When SbBN2 [#187] is calculated with rev-vdW-DF2, the E_f is 1.5 eV atom⁻¹. When PbRe2O6 [R-3m] (+2.4% uniaxial strain along [0001], other dimensions held) is calculated with DFT-PBE, the tension-positive uniaxial stress is 8.563 GPa.